{"formula": "zinc-blende Si₀.₅Ge₀.₅", "case": "Si interstitial, an ordered alloy, charge +1, spin 1/2, about C1 symmetry, nucleus: Si with 4 Si at 2.34 to 2.41 Å and 1 Ge at 2.74 Å, part of the defect, 2.41 Å from the atom with the most spin", "xc": "r2SCAN on HSE06 geometries", "remark": "this charge is never the stable one; sensitive to the k-mesh", "net spin on the atom (in its Voronoi cell) [electrons]": 0.009}
{"formula": "diamond cubic Si", "sg": "Fd-3m", "case": "interstitial C, charge +1, spin 1/2, about C2v symmetry, nucleus: Si with 1 C at 1.85 Å and 3 Si at 2.34 to 2.45 Å, 1.85 Å from the atom with the most spin, mean of 2 alike", "xc": "HSE06", "net spin on the atom (in its Voronoi cell) [electrons]": 0.011, "net s spin on the atom (in its PAW sphere) [electrons]": -0.004, "net p spin on the atom (in its PAW sphere) [electrons]": -0.009, "net d spin on the atom (in its PAW sphere) [electrons]": 0.011}
{"formula": "4H-SiC", "case": "Fe substitutional on Si, 4H polytype, charge -2, spin 2, on the hexagonal site of Si, about Cs symmetry, nucleus: Si with 4 C at 1.82 to 1.91 Å, 3.07 Å from the atom with the most spin, mean of 3 alike", "xc": "HSE06", "remark": "sensitive to the k-mesh", "net spin on the atom (in its Voronoi cell) [electrons]": 0.021, "net s spin on the atom (in its PAW sphere) [electrons]": 0.003, "net p spin on the atom (in its PAW sphere) [electrons]": 0.004, "net d spin on the atom (in its PAW sphere) [electrons]": 0.005}
{"formula": "monoclinic ordered Hf₀.₅Zr₀.₅O₂", "sg": "Pc", "case": "F substitutional on O neighboring an interstitial H atom, polar orthorhombic phase, Hf and Zr in alternate (001) planes, charge +1, spin 1/2, on the O site with 1 Hf and 2 Zr at a mean 2.11 Å, about C1 symmetry, nucleus: Zr with 6 O at 2.10 to 2.40 Å and 1 F at 2.20 Å, with the most spin", "xc": "r2SCAN on HSE06 geometries", "remark": "this charge is never the stable one", "net spin on the atom (in its Voronoi cell) [electrons]": 0.413}
{"formula": "m-HfO₂", "case": "La substitutional on Hf neighboring an interstitial H atom, charge +1, spin 1/2, about C1 symmetry, nucleus: Hf with 7 O at 2.02 to 2.47 Å, 2.05 Å from the atom with the most spin", "xc": "r2SCAN on HSE06 geometries", "net spin on the atom (in its Voronoi cell) [electrons]": -0.012}
{"formula": "Ge-I", "case": "Ge vacancy neighboring a Ge vacancy, at the measured lattice, charge -3, spin 1/2, about C1 symmetry, nucleus: Ge with 3 Ge at 2.49 to 2.53 Å, 4.28 Å from the atom with the most spin", "xc": "r2SCAN on HSE06 geometries", "remark": "probably depends on the cell's size; sensitive to the k-mesh", "net spin on the atom (in its Voronoi cell) [electrons]": 0.019}
{"formula": "anatase (TiO₂)", "case": "Cu substitutional on Ti, charge -2, spin 1/2, about C2v symmetry, nucleus: Cu with 6 O at 1.95 to 2.32 Å, part of the defect and with the most spin", "xc": "DD-PBE0 on HSE06 geometries", "net spin on the atom (in its Voronoi cell) [electrons]": 0.738}
{"formula": "α-quartz SiO2", "sg": "P3221", "case": "C on Si's site next to Ge on Si's site, charge -1, spin 1/2, about C1 symmetry, nucleus: C with 4 O at 1.32 to 1.42 Å, part of the defect, 2.9 Å from the atom with the most spin", "xc": "r2SCAN on HSE06 geometries", "remark": "this charge is never the stable one", "net spin on the atom (in its Voronoi cell) [electrons]": 0.004}
{"formula": "zincite (ZnO)", "case": "N substitutional on O neighboring a Zn monovacancy, charge 0, spin 1/2, about C1 symmetry, nucleus: Zn with 3 O at 1.96 to 2.02 Å and 1 N at 1.99 Å, 1.99 Å from the atom with the most spin", "xc": "DD-PBE0 on HSE06 geometries", "remark": "this charge is never the stable one", "net spin on the atom (in its Voronoi cell) [electrons]": 0.009}
{"formula": "monoclinic InGaZnO₄", "sg": "P2/m", "case": "Se substitutional on O, Ga and Zn ordered in rows, charge +3, spin 1/2, on the O site with 1 Ga and 3 In at a mean 2.15 Å, about C1 symmetry, nucleus: Se with 1 O at 1.84 Å, 2 In at 2.50 to 2.89 Å and 1 Ga at 2.63 Å, part of the defect and with the most spin", "xc": "r2SCAN on HSE06 geometries", "remark": "this charge is never the stable one", "net spin on the atom (in its Voronoi cell) [electrons]": 0.444}
{"formula": "sinoite (Si₂N₂O)", "case": "P substitutional on Si, charge -2, spin 1/2, about C1 symmetry, nucleus: Si with 1 O at 1.63 Å and 3 N at 1.72 to 1.76 Å, 3.13 Å from the atom with the most spin", "xc": "r2SCAN on HSE06 geometries", "remark": "this charge is never the stable one", "net spin on the atom (in its Voronoi cell) [electrons]": 0.007}
{"formula": "beta-Si3N4", "sg": "P63/m", "case": "Al on Si's site next to interstitial O, charge 0, spin 1/2, about C1 symmetry, nucleus: Si with 4 N at 1.70 to 1.78 Å, 2.43 Å from the atom with the most spin", "xc": "r2SCAN on HSE06 geometries", "net spin on the atom (in its Voronoi cell) [electrons]": 0.001}